* ZrO2 (space group P42/nmc), B on O's site, with the pure elements as reservoirs: r2SCAN with HSE06 band edges (remark: an unsure finite-size correction; not checked against measurements) defect formation energy E^f for a mid-gap Fermi level 0.48 eV, favoured charge state with the Fermi energy at the middle of the band gap 5 e